{"compound": "low-density amorphous InGaZnO4 (5.53 g/cm³)", "system": "Ga atom (with a share of the trapped electrons; neighbours O at 1.87 and 2.03 Å; nearest metal Zn at 2.53 Å; 3.81 Å from the defect) at interstitial H (charge -1; as a hydroxyl; nearest metals Ga at 2.2 Å, Zn at 2.4 Å, In at 2.7 Å, Ga at 2.8 Å and Zn at 2.9 Å)", "method": "HSE06 ΔSCF on r²SCAN geometries", "remark": "not checked against measurements; a learned potential made the glass; metals trap two of the electrons, and in HSE06 such forms are almost never as stable as charge +1; includes a lasting rearrangement of the glass; without the cell's charged background, about 0.2 eV higher per unit of positive charge", "Ga 2p core-level shift (CLS) from the mean Ga binding energy in the pristine film [eV]": 0.33}